Calculated properties

compound	symmetry	system	functional	remark	result
Zn2SeTe	P3m1	-	PET-MAD-S 1.6 (machine-learned potential)	-	elastic constant C44 22.04 GPa; Poisson's ratio (Hill average) 0.287; longitudinal speed of sound in a polycrystal 4.002 km/s; transverse speed of sound in a polycrystal 2.187 km/s; elastic Debye temperature 246.3 K
ZnGeAs2	R3m	+3.6% shear strain between [1-100] and [0001]	PBE	doubtful: the k-mesh, or the interpolation on it, may be too coarse	density of states within about 0.2 eV of the Fermi level 0.156 states/eV per atom; mean Fermi velocity 4.597 10⁵ m/s
IrNi2Au	Pmmm	-	PBE	-	lattice constant a 2.734 Å; lattice constant b 3.569 Å; lattice constant c 5.581 Å; density 15.45 g/cm³; mean distance to the nearest neighbour 2.577 Å; shortest distance from Ir to its first shell of neighbours 2.573 Å
W2Se3Te	P3m1	+2% biaxial strain in the (0001) plane	LDA	-	theoretical smallest direct gap 0.869 eV
Zr2Ta3N5	R-3m	at 20 GPa	PBE	-	density of states within about 0.2 eV of the Fermi level 0.366 states/eV per atom
orthorhombic Co3Ni3TiW	Pmm2	-	PBE	-	density of states within about 0.2 eV of the Fermi level 0.601 states/eV per atom; spin polarisation near the Fermi level -38.53 %; largest spin moment on one atom 0.326 μB
rhombohedral Li2S6SnW	R3	-	PBE	-	formation energy -0.62 eV per atom
trigonal BeCd2Te3	P3m1	-	LAK	-	theoretical band gap 1.53 eV
tetragonal Br2CuLi	P-4m2	biaxial ε∥ = -1.5%, (001) plane	PET-MAD-S 1.6+D3(BJ) (machine-learned potential)	-	energy relative to the unstrained cell 0.588 meV/atom; mean in-plane stress, positive in tension -0.300 GPa
rhombohedral ordered Sn0.1Si0.9	R3m	-	GFN1-xTB (tight binding)	-	bulk modulus 79 GPa
rhombohedral ordered Mg0.5Cd0.5S0.5Se0.5	R3m	-	PBE	-	theoretical band gap 0.73 eV
trigonal MoSSe	P-3m1	uniaxial [0001] strain of +4.5%	PBE+D3(BJ)	-	lattice constant a 3.207 Å; lattice constant c 12.97 Å; density 5.950 g/cm³; mean distance to the nearest neighbour 2.447 Å; shortest distance from Mo to its first shell of neighbours 2.407 Å; longest distance from Mo to its first shell of neighbours 2.526 Å